- Mo/W₂B/Mo trilayer of bcc Mo(110) and approximately 10 Å of W₂B quenched from the melt, lowest-energy structure of 3 small-cell samples, stack written from bottom to top, close-packed directions parallel: PBEsol + Landauer transport (remark: the same calculation in r2SCAN missed its lab check on sharp joins of pure metals; a learned potential made the glass) Sharvin-corrected specific resistance 2.17 fΩ m², 1 − T̄ (T̄ = mean electron transmission probability) 72.2 %, Landauer conductance divided by cross-sectional area 0.3322 ×10¹⁵ S/m²
- substrate-free Hf₀.₅Zr₀.₅O₂ film with a thickness of 6 cation layers, cut parallel to the (001) plane of the polar Pca21 crystal, spontaneous polarization along c, Hf/Zr/Hf/Zr plane sequence, 1 OH⁻/26 Å² added to the + face, 1 H⁺/26 Å² to the − face: HSE06 on r2SCAN+rVV10 geometries (remark: this method missed its lab check; sensitive to the arrangement of H; the k-mesh can miss a band edge) bulk-referenced ionization potential of the positively polarized surface 7.57 eV, ionisation energy from the bulk band edge (polarisation's negative face) 7.38 eV
- the reaction Co(iPr-amd)* + H* → Co* + HiPr-amd* on Co(0001), HiPr-amd: N,N'-diisopropylacetamidine, iPr-amd: N,N'-diisopropylacetamidinate: harmonic transition-state theory on RPBE//rev-vdW-DF2 (remark: the saddle is only one stage's, and another may be higher; DFT didn't follow the whole path) log₁₀(k_1/s⁻¹), forward step, per site with θ = 1 for each adsorbed reactant, T = 200 °C -5.3, log₁₀(k_1/s⁻¹), forward step, per site with θ = 1 for each adsorbed reactant, T = 300 °C -2.0, log₁₀(k_1/s⁻¹), forward step, per site with θ = 1 for each adsorbed reactant, T = 400 °C 0.3, log10 of the reverse rate constant in s⁻¹ at 300 °C, per site at unit coverages 5.9
- 2H-WSe2 (P63/mmc), Bi on W's site: DD-RSH-CAM r_min(Bi–Se), charge state q = +1 2.71 Å, off-centre displacement of the Bi atom at charge +1 0.08 Å, r_min(Bi–Se), charge state q = 0 2.70 Å, off-centre displacement of the Bi atom at charge 0 0.24 Å, r_min(Bi–Se), charge state q = -1 2.72 Å, off-centre displacement of the Bi atom at charge -1 0.25 Å
- H₂ dissociation (H₂* → 2 H*) on Mo(110) with 2.7 preadsorbed N(CH₃)₂ per nm², simulation cell of 1.12 nm² in the surface plane: harmonic transition-state theory on optB88-vdW//rev-vdW-DF2 (remark: the same calculation in rev-vdW-DF2 missed its lab check on clean surfaces' barriers) log10 of the reverse rate constant in s⁻¹ at 300 °C, per site at unit coverages 4.1, log10 of the unblocked reaction probability per gas-surface encounter at 300 °C (no blocking by the layer) 0.0
- the reaction CHCNC* → CHC* + CN* on Ru(10-15): harmonic transition-state theory on optB88-vdW//rev-vdW-DF2 (remark: the same calculation in rev-vdW-DF2 missed its lab check on barriers) decadic logarithm of the forward rate coefficient in s⁻¹ at 200 °C 8.4, decadic logarithm of the forward rate coefficient in s⁻¹ at 300 °C 9.4, decadic logarithm of the forward rate coefficient in s⁻¹ at 400 °C 10.2, log10 of the reverse rate constant in s⁻¹ at 300 °C, per site at unit coverages -7.1
- the reaction NiCp(NO)* + H* → Ni(NO)* + CpH* on Si-terminated NiSi2(111): harmonic transition-state theory on r2SCAN+rVV10//rev-vdW-DF2 (remark: the same calculation in rev-vdW-DF2 missed its lab check on barriers; a much lower path may exist) log₁₀(k_1/s⁻¹), forward step, per site with θ = 1 for each adsorbed reactant, T = 200 °C -4.9, log₁₀(k_1/s⁻¹), forward step, per site with θ = 1 for each adsorbed reactant, T = 300 °C -1.5, log₁₀(k_1/s⁻¹), forward step, per site with θ = 1 for each adsorbed reactant, T = 400 °C 0.9, log10 of the reverse rate constant in s⁻¹ at 300 °C, per site at unit coverages -2.6
- 4H-silicon carbide (P6₃mc), Ti in an interstitial position (Tiᵢ), total spin moment of 3 μB in the +1 charge state and 2 μB in the 0 charge state: HISS (remark: the spin is unsure; such barriers missed their lab check, and real ones can be far lower) E_b (Marcus), electron capture, q = +1 0.00 eV